Formula & Space group & Theory & Remark & Total magnetic moment per atom [μB per atom] \\
\hline
AlGe$_{2}$Nb$_{12}$Sb & Fm$\bar{3}$ & r2SCAN & - & 0.0 \\
GeK$_{2}$Te$_{3}$ & C2/m & r2SCAN+rVV10 & - & 0.0 \\
Cd$_{3}$MgNaP$_{3}$ & Cm & r2SCAN & - & 0.0 \\
Br$_{3}$Cl$_{3}$Ge$_{2}$Pb & P3 & rev-vdW-DF2 & - & 0.0 \\
Na$_{2}$O$_{6}$TaV & R3 & r2SCAN & - & 0.0 \\
HMoO$_{5}$TlZn & Pnma & r2SCAN & - & 0.0 \\
Bi$_{3}$CdMg$_{2}$Na$_{3}$ & Cc & r2SCAN+rVV10 & - & 0.0 \\
FO$_{2}$RbSe & Ama2 & r2SCAN & - & 0.0 \\
F$_{3}$KPb & R3c & r2SCAN & - & 0.0 \\
Au$_{2}$Sr$_{3}$ & R$\bar{3}$ & PBEsol & - & 0.0 \\
Ag$_{2}$CaMg & Fm$\bar{3}$m & r2SCAN & - & 0.0 \\
PbInSeBr & R3m & r2SCAN+rVV10 & - & 0.0 \\
CaGe$_{3}$Ir & I4mm & r2SCAN & - & 0.0 \\
AuCdO$_{6}$Pb$_{2}$ & Cmmm & PBEsol & - & 0.0 \\
ordered CrSe$_{0.5}$S$_{0.5}$ & C2 & r2SCAN & - & 0.0 \\
O$_{12}$Pb$_{3}$SrTi$_{4}$ & I4mm & HSE06 & - & 0.0 \\
rocksalt BrTl & - & r2SCAN & - & 0.0 \\
BrLaS & P2$_{1}$/c & r2SCAN & - & 0.0 \\
CoMnF4 & P4/mmm & r2SCAN+U & - & 0.3 \\
MoOsTa$_{2}$ & Fm$\bar{3}$m & r2SCAN & - & 0.0 \\
Ag$_{2}$Al & Cmcm & r2SCAN & - & 0.0 \\
Ba$_{2}$CoS$_{3}$ & Pnma & r2SCAN & - & 0.0 \\
AsLiTi & Pnma & r2SCAN & - & 0.0 \\
AgAlLi$_{2}$ & Fm$\bar{3}$m & r2SCAN & - & 0.0 \\
H$_{8}$Rh$_{2}$Ru & P4/mmm & r2SCAN & - & 0.0 \\
HgO$_{4}$U & Cmmm & r2SCAN+rVV10 & - & 0.0 \\
Cu$_{2}$Si$_{4}$Y$_{3}$ & P$\bar{6}$2m & r2SCAN & - & 0.0 \\
Ca2Pt2Cd & Immm & r2SCAN & - & 0.0 \\
IrLi$_{2}$MgSi & R3m & r2SCAN & - & 0.0 \\
Ti2RhIr & P4/mmm & r2SCAN & - & 0.0 \\
GeMgZr & Pnma & r2SCAN & - & 0.0 \\
AlMoSi$_{2}$Tc & I4mm & r2SCAN & the magnetic order is undecided & 0.1 \\